- low quartz SiO2(0001) with 9.7 F per square nanometre, etch step (*O)SiF3 + Cl(g) → *O• + SiClF3(g) (Cl• breaking the last Si-O back bond, from the Si side; once the site has reacted with 1 HF), surface unit cell of 1.44 nm²: rev-vdW-DF2//r2SCAN+rVV10 (remark: not checked against measurements; without the halogen atom's spin-orbit coupling) adsorption energy before reaction (negative if bound) -0.15 eV, E_rxn, isolated reactants to isolated products 1.18 eV, energy of the adsorbed product state with respect to the separated reactants 0.82 eV
- otherwise H-passivated Ge(001)-2×1 surface, reaction AlCl3(g) → AlCl2* + Cl* (dissociative adsorption) at the two atoms of one dimer (bare Ge and bare Ge), surface cell area 2.56 nm²: r2SCAN+rVV10 (remark: not checked against measurements) adsorption energy before reaction (negative if bound) -1.84 eV, ΔE_rxn from the separated reactants to the product -1.38 eV